gaseous Cr(CO)4(NMe3)⁻, doublet, anion of: tetracarbonyl(trimethylamine)chromium by ωB97X-D3(BJ) => shortest Cr–C bond length (central atom to ligand) 1.808 Å, longest Cr(center)–C(ligand) distance 1.868 Å, interatomic distance d(Cr-N) 2.249 Å, smallest C–Cr–C bond angle 85 degrees, max. bond angle C-Cr-C 158 degrees, smallest angle between Cr–C and Cr–N bonds at the same Cr atom 93 degrees